DFT results

When LiLaCdP₂ (lithium lanthanum cadmium phosphide) (Pmmm, No. 47) is calculated with DFT-PBEsol, the cell length a is 3.986 Å, the b lattice parameter is 4.079 Å, the unit-cell parameter c is 5.889 Å, the density ρ is 5.553 g cm⁻³, the average nearest-neighbor distance is 2.624 Å and the shortest Cd–X distance (X in the first shell) is 2.706 Å.
We ran DFT-PBEsol on the Y-Al compound Y₃Al₂ (P4₂/mnm, No. 136) (+2.4% uniaxial strain parallel to [001]) and found that its calculated energy gap is 0.0 eV.
We ran mBJ on ScAl2N3 (Immm) (on the lattice of GaAl2N3) and found that its calculated energy gap is 2.3 eV.
When Sc₂TaNbO₈ (scandium tantalum niobium oxide) (I4̄, No. 82) (-2% biaxial strain parallel to (001)) is calculated with DFT-r2SCAN (remark: doubtful), the strain energy is 13.06 meV/atom.
We ran DFT-r2SCAN on In₄AlPAs₄ (Cm, No. 8) (-2% biaxial strain parallel to (010)) and found that its atomic volume is 26 Å3/atom.
We ran optB88-vdW on Cd₃HgTe₄ (cadmium mercury telluride) (Pm, No. 6) (+1.5% uniaxial strain parallel to [010]) (remark: doubtful: the gap is so narrow that the bands may be crossed or inverted) and found that its calculated energy gap is 0.1 eV. Experiment gives Cd0.75Hg0.25Te (alloy, F-43m) an optical gap of 1.03 eV (film, electrodeposited, annealed at 300 C, optical absorption).
We ran DFT-PBEsol on Mg2GeSiN4 (I-4) and found that its static relative permittivity is 9.
We ran PET-OMAD-S (machine-learned potential) on CuSe (copper selenide) (Fm3̄m, No. 225) and found that its longitudinal wave speed c_L in a polycrystal is 4.363 km s⁻¹, its isotropic aggregate V_S is 1.779 km s⁻¹ and its Debye temperature derived from elastic moduli is 237.8 K.
When cubic InN is calculated with HSEsol, the calculated energy gap is 0.3 eV. In the lab, it shows a band gap of 0.61 eV (zincblende, direct).
When a 2D slab of SbVN₂Cl₂ (isotropic in-plane strain of +1.6%) is calculated with DFT-PBE, the density of states within about 0.2 eV of the Fermi energy is 0.346 states/eV per atom.
When the Fe-Ni compound FeNi₅ (P3̄m1, No. 164) (+2.4% uniaxial strain parallel to [0001]) is calculated with vdW-DF-C09, the magnetic moment is 1.0 μB/atom.
When Sn₅Ge₃Si₂ (Cm, No. 8) (-0.5% biaxial strain parallel to (001)) is calculated with PET-OMat-S (machine-learned potential), the atomic volume is 29 Å3/atom.